Simulation summary

Calculations on NbRh (Pmma) with r²SCAN yield a Debye temperature Θ$_D$ from the average sound velocity of 351.1 K.
Calculations on Cd$_2$ZnC$_{10}$N$_4$O$_8$H$_{14}$Cl$_4$ (P-1) with r²SCAN yield a Debye temperature Θ$_D$ from the average sound velocity of 264.3 K.